Formula & Symmetry & System & Method & Remark & Result & experimental value \\
\hline
orthorhombic Sn$_8$AgCo & C222 & - & DFT (PBE) & - & density of states within about 0.2 eV of the Fermi energy 0.389 states/eV per atom & - \\
hexagonal TmFe4B & No. 191 & - & DFT (PBE) & - & lattice parameter a 5.023 Å; length of lattice vector c 7.016 Å & a = 5.031 Å (CeCo4B type, 298 K) \\
cubic NaLi$_3$ & Fm$\bar{3}$m & - & DFT (PBEsol) & - & density of states within about 0.2 eV of the Fermi energy 0.466 states/eV per atom; Fermi velocity averaged over the Fermi surface 8.196 10⁵ m/s; G$_{Hill}$ 3.79 GPa; Hill Young's modulus E$_H$ 10.27 GPa; c$_{11}$ 13.03 GPa; c$_{12}$ 11.48 GPa & - \\
SrAl2HfO6 & R32 & - & DFT (LDA) & doubtful & harmonic average of the effective mass of holes over crystal directions 1.998 m0 & - \\
trigonal GaIn$_3$Te$_4$ & P3m1 & -3% biaxial strain in the (0001) plane & TASK & - & harmonic average of the effective mass of holes over crystal directions 0.320 m0 & - \\
orthorhombic Hg$_3$Cd$_3$Mg$_2$S$_8$ & P222 & - & HSE06@PBE & - & calculated lowest direct bandgap 1.865 eV & - \\
rhombohedral CsGeCl$_3$ & R3m & - & MACE-MPA-0 (machine-learned potential) & - & G$_{Hill}$ 6.06 GPa; Hill Young's modulus E$_H$ 14.99 GPa; c$_{11}$ 17.80 GPa; c$_{12}$ 5.04 GPa; c$_{13}$ 6.52 GPa; c$_{33}$ 13.77 GPa & - \\
orthorhombic Ti$_3$HfO$_8$ & C222 & +3% biaxial strain in the (010) plane & MACE-MPA-0+D3(BJ) (machine-learned potential) & - & V/N 12.4 Å³/atom & - \\